First-principles data

When NaBrF2 (P6_3/mmc) is calculated with PBEsol, the calculated minimum direct band gap is 1.551 eV.
When Hf2RuN3 (Immm) is calculated with r²SCAN+SOC (remark: doubtful: it includes the strain energy of another functional's geometry), the E_f is -1.19 eV/atom.